Simulation summary

At the ωB97X-D3(BJ) level, the product adduct in the gas-phase ligand-exchange reaction of Co(CH₂CHCH₂)(CO)₃ with SiH(CH₃)₃ to give CoH(CO)₃ and Si(CH₂CHCH₂)(CH₃)₃ (singlet) shows a Si-C bond distance (bond that forms during the reaction) of 1.89 Å and a MBO of the Si–C bond that forms in the reaction of 1.03.
According to B3LYP-D4/C-PCM, the second transition state in the aqueous cleavage of the Si-C bond of Si(OH)₃-CH₃ (a low-k organosilicate cluster model) by HF₂⁻ (4 further explicit waters, etchant at 1 mol/L, associative path; at this point: Si-C breaks and H transfer) has a Si–C distance to the leaving group of 2.218 Å and an imaginary frequency magnitude of 1019 cm-1.
At the ωB97X-D3(BJ) level, the SiCl(CH₃)(OH)₂ + H₂O → SiCl(OH)₃ + CH₄ TS (protolysis, gas phase) (singlet path) shows a Si-C distance (breaking bond) of 2.12 Å, a Mayer bond order (MBO) of the Si–C bond being broken of 0.66, a H-O distance (breaking bond) of 1.30 Å, a Mayer bond order (MBO) of the H–O bond being broken of 0.35, a bond-forming Si···O distance of 1.80 Å and a forming-bond Si-O Mayer BO of 0.88.
According to B3LYP-D4/C-PCM, the intermediate in the aqueous oxidation of the Si-C bond of Si(OH)2F-CH2SiH3 (a cluster model of SiC or SiCO) by H2O2 (3 further explicit waters, etchant at 1 mol/L, multistep oxidation; at this point: adduct) has a Si–C distance to the leaving group of 1.871 Å.